First-principles data

Formula; Space group; Case; Method; Calculated smallest direct gap [eV]
wurtzite SiGe; P63mc; (11-20) surface, 11.9 Å film, hydrogen-capped; DFT-PBE; 1.423
Ga₂O₃ (gallium(III) oxide); -; film with its surfaces parallel to the (100) planes, thickness ≈ 12 Å, In substituted for the outermost Ga; DFT-HSE06; 3.558